Computed values

Within DFT-r2SCAN, Hg₂BaNa₆ [P4/mmm] is found to have a zz component of the Hg electric-field-gradient tensor in its principal axis system of -10.7 ×10²¹ V/m² and a η of the EFG at Hg of 0.00.
Au₄Pd₄Mn [I4/mmm] was studied in DFT-r2SCAN, where its zz component of the Au electric-field-gradient tensor in its principal axis system equals -7.29 ×10²¹ V/m², its η of the EFG at Au equals 0.34, its unsigned quadrupole coupling constant (QCC) of Au equals 96.4 MHz and its frequency of the uppermost Au NQR line equals 49.2 MHz.
Within DFT-r2SCAN, VRhPt [Cmcm] is found to have a zz component of the Pt electric-field-gradient tensor in its principal axis system of -6.61 ×10²¹ V/m² and a η of the EFG at Pt of 0.35.
Within DFT-r2SCAN, IrZr₃Y₃Te₂ [P6̄2m] is found to have a zz component of the Ir electric-field-gradient tensor in its principal axis system of 24.9 ×10²¹ V/m², a η of the EFG at Ir of 0.00, an unsigned quadrupole coupling constant (QCC) of Ir of 492 MHz and a frequency of the uppermost Ir NQR line of 246 MHz.
InAuPtPd [Pmmm] was studied in DFT-r2SCAN, where its zz component of the Au electric-field-gradient tensor in its principal axis system equals -15.5 ×10²¹ V/m², its η of the EFG at Au equals 0.46, its unsigned quadrupole coupling constant (QCC) of Au equals 205 MHz and its frequency of the uppermost Au NQR line equals 106 MHz.
Within DFT-r2SCAN, GaAu₆Ba₂Si [Fm3̄m] is found to have a zz component of the Au electric-field-gradient tensor in its principal axis system of -31.7 ×10²¹ V/m², a η of the EFG at Au of 0.00, an unsigned quadrupole coupling constant (QCC) of Au of 419 MHz and a frequency of the uppermost Au NQR line of 210 MHz.
Within DFT-r2SCAN, Ca6Mg2N [Fm-3m] is found to have a zz component of the Ca electric-field-gradient tensor in its principal axis system of -3.25 ×10²¹ V/m², a η of the EFG at Ca of 0.00, an unsigned quadrupole coupling constant (QCC) of Ca of 3.21 MHz, a frequency of the uppermost Ca NQR line of 0.687 MHz, a zz component of the Mg electric-field-gradient tensor in its principal axis system of 0.00 ×10²¹ V/m² and a zz component of the N electric-field-gradient tensor in its principal axis system of 0.00 ×10²¹ V/m².
PbTl₃Sr₄ [I4/mmm] was studied in DFT-r2SCAN, where its zz component of the Sr electric-field-gradient tensor in its principal axis system equals 0.56 ×10²¹ V/m², its η of the EFG at Sr equals 0.48, its unsigned quadrupole coupling constant (QCC) of Sr equals 4.17 MHz and its frequency of the uppermost Sr NQR line equals 0.681 MHz.